Calculated properties

Si substituting for one Ir atom at a depth of 2.3 Å in Al/Ir-terminated IrAl(110)
functional: rev-vdW-DF2
remark: metastable, as a structure with a displaced host atom lies lower
height of Si above the clean surface's top atoms: -1.65 Å
displacement of Si from the lattice site: 0.76 Å
distance from Si to the nearest Ir: 2.43 Å
distance from Si to the nearest Al: 2.60 Å
Bader charge of Si: 0.24 e
largest displacement of a host atom: 0.59 Å

elementary step Ti(CH3C(CH2)CH3)(CH3)Cl2* → Ti(CH3)Cl2* + CH3C(CH2)CH3* over γ-TiAl(110) with Al termination
functional: harmonic transition-state theory on RPBE//rev-vdW-DF2
remark: no saddle, as the path falls straight to the products
log10 of the forward rate constant in s⁻¹ (200 °C): 13.0
log10 of the forward rate constant in s⁻¹ (300 °C): 13.1
log10 of the forward rate constant in s⁻¹ (400 °C): 13.1